{"compound": "a free-standing (001) film of 3 cation layers cut from polar orthorhombic (Pca21) Hf0.5Zr0.5O2", "system": "polar axis c, Hf and Zr in alternate planes, with 1 × (OH⁻ added on the positive face and H⁺ added on the negative face) per 26 Å² cell", "method": "LDA on r2SCAN+rVV10 geometries", "remark": "not checked against measurements; the bare film is only metastable", "energy change from the bare film (per pair of charges put on the faces, taking up H2O, negative if favorable) [eV]": -3.740}
{"compound": "unsupported 6-cation-layer ZrO2 (100) slab cleaved from the centrosymmetric orthorhombic Pbcn phase", "system": "indices w.r.t. 5.0×5.6×5.2 Å cell, O swapped for 2 F on both sides, 1× per side per 29 Å²", "method": "HSE06 on r2SCAN+rVV10 geometries", "remark": "not checked against measurements; the Pbcn crystal isn't quite a minimum; the bare film is only metastable", "energy change from the bare film (per O replaced by 2 F, taking up HF and giving off H2O, negative if favorable) [eV]": -2.877, "change in ionisation energy from the bare film (from the bulk band edge, mean of both faces) [eV]": 1.21}